DFT results

With r²SCAN+U, we obtain for InPuSn2Cl8 (space group P-1, no. 2) a calculated least direct gap of 1.78 eV and a calculated band gap with spin-orbit coupling of 1.79 eV.